1. amorphous InGaZnO4 (cooled at 3 K/ps), O atom (bonded to 1 In and 2 Ga; 3.23 Å from the defect) at an O vacancy holding one H (charge +1; as H on metal; the missing O was bonded to 2 In and 1 Zn; nearest metals Zn at 1.8 Å, In at 2.1 Å, In at 2.1 Å, Ga at 3.3 Å and Zn at 3.5 Å): r²SCAN (remark: not checked against measurements; a learned potential made the glass; without the cell's charged background, about 0.2 eV higher per unit of positive charge; with the core hole its sign may differ) O 1s XPS binding energy shift (initial-state approximation) referenced to the mean of all O sites in the defect-free film -0.10 eV, initial-state O 1s core-level binding energy shift relative to the same atom in the defect-free structure 0.16 eV